rev-vdW-DF2 gives SrPdSb [P-6m2] (uniaxial [1-100] strain of +3%) a frequency of the lowest Γ-point optical mode (negative values denote imaginary frequencies) of 85.70 1/cm.